DFT results

* SbSe2 (C2/m, No. 12): HSE12 computed smallest direct gap 1.621 eV
* Sn2Tl3AlLa3 (Cm, No. 8): TM D(E) averaged from about 0.4 eV below to about 0.4 eV above EF 0.383 states/eV per atom